Calculated properties

- Bi2BaSe4(001) slab in Cmcm, #63, Se termination above Bi, from the bulk band edges: r²SCAN+rVV10 valence band maximum below the vacuum level 5.63 eV
- SrCu(OH)4·H2O(100) slab in P2/c, #13, H termination above O and H, from the bulk band edges: HSE valence band maximum below the vacuum level 5.28 eV
- Al4MnZnSe8(100) slab in P-4, #81, 2 Se (out of 3 Se) termination above MnAl2, from the bulk band edges: HSE valence band maximum below the vacuum level 7.38 eV
- CHKN2(001) slab in P212121, #19, H (out of CNH) termination above N, KC, N, K, N, CN (out of CNH) and H, from the bulk band edges: HSE valence band maximum below the vacuum level 5.48 eV
- orthorhombic TiBaO3(100) slab, half a layer of BaO termination above TiO2, from the bulk band edges: HSE valence band maximum below the vacuum level 4.79 eV
- Cu2PO4F(20-1) slab in C2/c, #15, O termination above F, from the bulk band edges: r²SCAN valence band maximum below the vacuum level 8.08 eV
- K2PdP2 in Cmcm, (110) surface, ending in K over P, from the bulk band edges: r²SCAN+rVV10 valence band maximum below the vacuum level 1.82 eV
- wolframite-type TaScO4(001) slab, O termination above O and ScTa, from the bulk band edges: HSE valence band maximum below the vacuum level 8.23 eV
- Cu3In2GaSe6 in C2, (20-1) surface, ending in Se over Cu3In3Se4, from the bulk band edges: r²SCAN valence band maximum below the vacuum level 5.02 eV
- Nb3TiO6(11-20) slab in R-3, #148, O termination above O (out of NbO2), NbO (out of NbO2) and NbO, from the bulk band edges: r²SCAN+U valence band maximum below the vacuum level 5.25 eV
- Bi2CaSr2(10-11) slab in P-3m1, #164, Sr termination above Bi, from the bulk band edges: r²SCAN+rVV10 valence band maximum below the vacuum level 2.66 eV
- BiAsN(001) slab in Cm, #8, N termination above N, from the bulk band edges: r²SCAN+rVV10 valence band maximum below the vacuum level 3.81 eV
- MgCa2O3(10-11) slab in P-3m1, #164, half a layer of Ca termination above O and Mg, from the bulk band edges: r²SCAN valence band maximum below the vacuum level 3.78 eV
- PdRb2H4(201) slab in P42/mnm, #136, H termination above half a layer of Rb, H and Pd, from the bulk band edges: r²SCAN valence band maximum below the vacuum level 4.62 eV
- Sc2BaSi3O10(130) slab in P21/m, #11, O termination above O and O, from the bulk band edges: HSE valence band maximum below the vacuum level 8.38 eV
- tetragonal SrHfO3 in I4/mcm, (001) surface, ending in SrO over HfO2, from the bulk band edges: r²SCAN valence band maximum below the vacuum level 4.43 eV
- Mo2InAgO8(10-11) slab in P-3m1, #164, half a layer of Ag termination above O, from the bulk band edges: HSE valence band maximum below the vacuum level 8.37 eV
- GaNaH4(010) slab in Cmcm, #63, 2 H termination above NaGa, from the bulk band edges: HSE valence band maximum below the vacuum level 7.37 eV
- WMo2O6 in P42/mnm, (100) surface, ending in O over 2 O, from the bulk band edges: r²SCAN+U valence band maximum below the vacuum level 6.66 eV
- PNF2(010) slab in Cmc21, #36, 2 F termination above P, from the bulk band edges: r²SCAN+rVV10 valence band maximum below the vacuum level 7.96 eV
- CoBaOS(010) slab in Cmcm, #63, S termination above Ba, from the bulk band edges: HSE valence band maximum below the vacuum level 5.97 eV
- orthorhombic ZrPbO3(010) slab, 2 O termination above O, from the bulk band edges: HSE valence band maximum below the vacuum level 5.86 eV
- Cd2Mg2Te3Se(11-1) slab in C2, #5, Mg termination above Te, from the bulk band edges: r²SCAN+rVV10 valence band maximum below the vacuum level 5.86 eV
- PtFeSbO6(10-10) slab in P-31c, #163, PtO2 (out of PtSbO4) termination above SbO2 (out of PtSbO4) and Fe2O4, from the bulk band edges: HSE valence band maximum below the vacuum level 7.07 eV
- La3InO6 in Cmc21, (110) surface, ending in O over La, from the bulk band edges: HSE valence band maximum below the vacuum level 5.81 eV
- C22H18CuN10O14S4(001) slab in P-1, #2, H (out of COH) termination above half a layer of C, H (out of NH), NH, half a layer of C, N (out of ON), H, H (out of OH) and H, from the bulk band edges: HSE valence band maximum below the vacuum level 6.73 eV
- SnTe in Pnma, (001) surface, ending in Sn over Te, from the bulk band edges: r²SCAN+rVV10 valence band maximum below the vacuum level 4.30 eV
- In3AlO6 in R-3, (11-20) surface, ending in half a plane of O over In and 2 O, from the bulk band edges: r²SCAN valence band maximum below the vacuum level 6.69 eV
- MgCsBr3(11-20) slab in P63/mmc, #194, Br termination above CsMgBr, from the bulk band edges: r²SCAN+rVV10 valence band maximum below the vacuum level 6.93 eV
- Ti8O15 in P-1, (001) surface, ending in O over Ti2O, from the bulk band edges: HSE valence band maximum below the vacuum level 4.67 eV
- Mg3N2(0001) slab in R-3c, #167, N termination above 3 Mg, from the bulk band edges: r²SCAN valence band maximum below the vacuum level 5.37 eV
- C12H24Br2FeN24O6(101) slab in P-1, #2, H termination above HBr (out of HNBr), C, CH, 2 N (out of HN2), 3 N (out of 4 N) and N, from the bulk band edges: HSE valence band maximum below the vacuum level 5.97 eV